DFT results

Ca3Zn2As2H4 in I4/mmm / derived from G0W0 from r2SCAN (with r2SCAN's spin-orbit coupling added) / computed absolute deviation of the G0W0 bandgap with spin-orbit coupling from 0.95 eV: 0.76 eV
KGa3 in I-4m2 / derived from G0W0 from r2SCAN (with r2SCAN's spin-orbit coupling added) / computed absolute deviation of the G0W0 bandgap with spin-orbit coupling from 0.95 eV: 0.35 eV